Computed values

## bixbyite indium oxide (Ia-3), cadmium on the indium site (Cd_In), charge 0, spin 1/2, on the In site with 6 O at a mean 2.19 Å, about C2 symmetry, nucleus: In with 6 O at 2.13 to 2.20 Å, 4.14 Å from the atom with the most spin, mean of 2 alike
HSE06 results
¹¹⁵In nuclear quadrupole coupling constant: 154 MHz
quadrupolar asymmetry parameter ηQ: 0.41
spin density integrated over the atom's Voronoi cell: -0.002 electrons
s contribution to the site's PAW-sphere spin magnetisation: -0.001 electrons
Np↑ − Np↓ in the atom's PAW sphere: -0.001 electrons

## InGaZnO4 (P2/m), Re on Ga's site, Ga and Zn ordered in rows, charge +2, spin 1, about Cs symmetry, nucleus: In with 6 O at 2.13 to 2.25 Å, 3.69 Å from the atom with the most spin, mean of 2 alike
DD-PBE0 on HSE06 geometries results
remark: the sign means little, as η is near 1
¹¹⁵In nuclear quadrupole coupling constant: 157 MHz